DFT results

| Formula | Space group | System | Functional | Result | experimental value |
|---|---|---|---|---|---|
| rhombohedral iron(III) sulfide | R-3c, no. 167 | [0001] axis strained uniaxially by +3% | DFT (PBEsol) | volume 13.3 Å³ per atom | - |
| wurtzite aluminum nitride | - | - | PET-OMat-S (machine-learned potential) | C44 110.5 GPa; VRH Poisson's ratio 0.233; H_V (empirical estimate) 18.59 GPa; polycrystalline P-wave velocity 10.51 km s⁻¹; polycrystalline shear wave velocity 6.202 km s⁻¹; Debye temperature (elastic) 930.3 K | C44 118 GPa (hexagonal, single crystal, 298 K), Poisson's ratio 0.25 (ceramic, 298 K), microindentation hardness 12 GPa (hexagonal), longitudinal speed of sound 11 km/s, transverse speed of sound 6333 m/s, or 6.333 km/s (wurtzite), Debye temperature 988 K (300 K) |
| rhombohedral Ni3SO6 | R3, no. 146 | in the Ni3SeO6 lattice | DFT (PBEsol) | max. atomic spin moment m_s 1.574 Bohr magnetons | - |
| trigonal AgInOS | P3m1, no. 156 | under 1 GPa | DFT (PBEsol) | volume 18.9 Å³ per atom | - |
| MgAlSe2I | P2/m | - | TPSS | volume 28.1 Å³ per atom | - |
| PbO | - | sheet, +0.5% biaxial strain in its plane | HSE06@PBE | conduction band minimum below the vacuum level 1.95 eV | - |
| ZrTaC2 | R-3m | +2.4% uniaxial strain along [0001] | r2SCAN+rVV10 | electronic DOS in a window of about ±0.2 eV centered on the Fermi energy 0.269 states/eV per atom; avg. Fermi velocity v_F 7.769 10⁵ m/s | - |
| tetragonal Al5P3As2 | I-4m2, no. 119 | - | GFN1-xTB (tight binding) | shear modulus (VRH average) 34.37 GPa; Young's modulus (Voigt–Reuss–Hill average) 88.42 GPa; C11 122.8 GPa; C12 30.64 GPa; C13 53.84 GPa; C33 97.83 GPa | - |